First-principles data

At the BEEF-vdW on rescaled rev-vdW-DF2 geometries level, O diffusion toward the bulk at the Si/Ti-terminated (131) face of TiSi2 in the C54 phase (axes a < b < c, the most weakly bound atom of an adsorbed layer of 9.5 O atoms/nm² (7 per cell), with the others left on the surface, from its most stable site up to 2.15 Å deep to that 2.15 to 4.3 Å deep) (remark: not checked against measurements; a lower route may have been missed; not the effective barrier, as the route passes a lower minimum that would trap the atom) shows an ETS − EIS without zero-point energy of 2.36 eV.

At the LAK on r²SCAN geometries level, an O atom (bonded to 2 In and 1 Ga; 3.45 Å from the defect) at interstitial H (charge -1; as a hydroxyl; nearest metals Ga at 2.4 Å, In at 2.4 Å, In at 2.5 Å, In at 2.7 Å and In at 3.5 Å) in amorphous ternary oxide containing indium and gallium in a mole ratio of 3 to 1 (remark: such values missed their lab check; a learned potential made the glass; metals trap two of the electrons, and in HSE06 such forms are almost never as stable as charge +1; includes a lasting rearrangement of the glass) shows a ¹⁷O QCC (C_Q) of 4.93 MHz.